Simulation summary

V₄PbC₂As (space group P6̄m2, #187) | r2SCAN meta-GGA | density 8.180 g/cm³ | mean distance to the nearest neighbour 2.227 Å | lattice constant a 3.128 Å | lattice constant c 12.22 Å | mean distance from the Pb site to its 12 nearest neighbours 3.043 Å